Calculated properties

am-InGaZnO₄, O atom (bonded to 2 In and 1 Ga; 2.82 Å from the defect) at an O vacancy (charge +2; the missing O was bonded to 1 In, 1 Ga and 1 Zn; nearest metals In at 1.7 Å, Zn at 2.1 Å, Zn at 3.0 Å, Ga at 3.1 Å and Ga at 3.4 Å) by LAK on r2SCAN geometries (remark: such values missed their lab check; a learned potential made the glass; includes a lasting rearrangement of the glass) => electric quadrupole coupling constant C_Q of the O-17 nucleus 2.55 MHz
wurtzite ZnO (0001) slab model (space group P63mc, 3 cation layers, no substrate), 2×2 cell, with 1 × (O²⁻ added on the positive face and O²⁻ taken off on the negative face) per 36 Å² cell by HSE06 on r2SCAN+rVV10 geometries (remark: not checked against measurements; rough, as the bare film leaves this phase) => energy change relative to the bare film per pair of surface charges added (negative = favorable) 2.511 eV
tetragonal Hf₀.₅Zr₀.₅O₂:Ti (P42/nmc, Ti at 6.25% of cations), on a (111) polar-phase template at -3% epitaxial strain, in its own energetically favored orientation, one Hf₁₅Zr₁₅Ti₂O₆₄ quasirandom configuration by PBEsol (remark: the same calculation in r2SCAN+rVV10 missed its lab check; the tetragonal cell is distorted, and is tetragonal only on average; linear only in small fields) => ⟨ε^S⟩, static relative permittivity 25.8, strain-clamped static relative permittivity normal to the film, c axis at about 55° to the normal 23.8, smallest principal static relative permittivity, strain-clamped 17.7, middle principal static relative permittivity at fixed strain 28.4, highest principal component of the static clamped-strain permittivity 31.2
the gas-phase reaction RhCl(CO)2 → Rh(CO)2 + Cl by a collision-limit estimate on CCSD(T)//PBE0-D3(BJ) with Lindemann falloff (remark: not checked against measurements) => log10(k_max / s⁻¹) at 300 °C in 100 Pa N₂, with k_max an upper bound on the rate constant -16.2
β-Si3N4(0001) with 6.0 NH2 and 6.0 NH per nm², reaction N-H* + SiH2Cl2 → N-SiH2Cl* + HCl (first ligand exchange), 1.50 nm² cell by r2SCAN+rVV10 (remark: not checked against measurements) => adsorption energy before reaction, E(adsorbed) − E(separated) -0.55 eV, net reaction energy including product desorption, from separated reactants to separated products 0.06 eV, energy change from the separated reactants to the separated products, at the energetically preferred site found -0.03 eV, reaction energy to the adsorbed product state, referenced to the separated reactants, before desorption -0.66 eV, E_des of the gaseous product 0.72 eV
unsupported 4-cation-layer (100) slab cleaved from ferroelectric o-HfO₂ (Pca21), c as the polar axis, 2 O removed from each side per 25 Å² cell, 2 F added for every O removed by r2SCAN+rVV10 (remark: not checked against measurements) => mean cation–anion bond length in cation layer 1 (numbered from the surface, average of the two faces) 2.080 Å, mean cation–anion bond length in cation layer 2 (numbered from the surface, average of the two faces) 2.134 Å
the C11b MoSi2(110) / 7 atomic planes of Ti-terminated rock-salt TiN(111) / C11b MoSi2(110) junction, listed from the bottom up, matched at 3:7:3 surface cells, strained by up to 0.8%, each crystal's close-packed rows turned from the last one's by 19° then 19° by RPBE (remark: the same calculation in r2SCAN missed its lab check; an idealized interface) => W_a, TiN/overlying MoSi₂ interface 3.83 J m⁻²
monoclinic HfZrO₄ (hafnium zirconate) in P2₁, no. 4, germanium substituting for hafnium (GeHf), alloy with an ordered atomic arrangement by r2SCAN => Bader charge of the Ge atom in charge state +2 2.54 e, Bader charge of the Ge atom in charge state 0 2.49 e, Bader charge of the Ge atom in charge state -2 1.42 e
a free-standing (110) film of 4 cation layers cut from α-PbO2-type (Pbcn) SnO2, indexed on a 4.7 × 5.7 × 5.2 Å cell, bare by LDA on r2SCAN+rVV10 geometries (remark: not checked against measurements) => γ_surf (mean of both faces) 1.5 J m⁻², energy relative to bulk rutile (P42/mnm) 500.1 meV per cation, ΔE_bulk of the parent crystal vs. rutile (P42/mnm) 36.8 meV per cation, vacuum-level difference ΔE_vac between the two sides (absolute value) 0.00 eV
the reaction SiHI2* → SiHI* + I* on Mo(111) by optB88-vdW//rev-vdW-DF2 (remark: the same calculation in rev-vdW-DF2 missed its lab check; the saddle is mainly another motion than the bond's breaking; a reactant or product has no intact minimum; further bonds break past the saddle) => barrier height from the adsorbed reactant to the transition state 0.05 eV
4H-carborundum, interstitial iron atom (Feᵢ), 4H polytype, charge 0, spin 1, about C3v symmetry, nucleus: C with 4 Si at 1.88 to 1.89 Å, 4.63 Å from the atom with the most spin, mean of 3 alike by HSE06 => ¹³C hyperfine tensor eigenvalue with the smallest absolute value 3.12 MHz, principal ¹³C hyperfine coupling constant of intermediate magnitude 3.18 MHz, ¹³C hyperfine principal value A_zz (largest in magnitude) 5.33 MHz, core contribution to A_iso(¹³C) -0.52 MHz
Si dangling bond (two O neighbors and one Si neighbor) near the interface between SiO₂ and Si₀.₇₅Ge₀.₂₅(110) pseudomorphically strained to Si, 1.4 Å into the amorphous SiO2 from interface 1, total charge 0, reaction: Si• + H2O → Si-OH + H by HISS (remark: one path at one site in one model; the released atom ends up bonded, not free; an end point may not be fully relaxed; the path dips below its start; not checked against measurements) => ΔE_IS vs. DB⁰ + H₂O(g) -0.16 eV